Computed values

Task: estimate the PET-OMAD-S (machine-learned potential) result for Sn2PbSi (space group No. 156) (remark: without LO-TO splitting).
Answer: top zone-centre optical mode 400 1/cm

Task: estimate the PBEsol result for Ag2PbAsI (space group P3m1) (-1.5% biaxial strain in the (0001) plane) (remark: without LO-TO splitting).
Answer: top zone-centre optical mode 193 1/cm

Task: estimate the PBEsol result for KAlSiO4 (space group No. 159) (remark: without LO-TO splitting).
Answer: top zone-centre optical mode 1101 1/cm

Task: estimate the LDA result for Ga2AlAs3 (space group No. 44) (biaxially strained by -1% in the (001) plane) (remark: without LO-TO splitting).
Answer: top zone-centre optical mode 371 1/cm

Task: estimate the SevenNet-0+D3(BJ) (machine-learned potential) result for Ga2TeSe (space group No. 187) (remark: without LO-TO splitting).
Answer: top zone-centre optical mode 280 1/cm

Task: estimate the PBE result for RuCuAl (space group No. 216) (biaxially strained by +1.5% in the (111) plane) (remark: without LO-TO splitting).
Answer: top zone-centre optical mode 273 1/cm

Task: estimate the PBE result for HgZnTe2 (space group No. 156) (at the lattice parameters of CdZnTe2) (remark: without LO-TO splitting).
Answer: top zone-centre optical mode 163 1/cm

Task: estimate the LDA result for Li3OCl (space group Pm-3m) (remark: without LO-TO splitting).
Answer: top zone-centre optical mode 604 1/cm